Calculated properties

the reaction RuI3* → RuI2* + I* on Ru(0001) by rev-vdW-DF2 → TS Ru···I distance (bond cleavage) 3.78 Å, imaginary frequency of the transition state (magnitude, rigid slab) 43 cm-1, net adsorbate charge at the transition state from Bader analysis -0.44 e, ZPVE correction to the forward barrier height 0.00 eV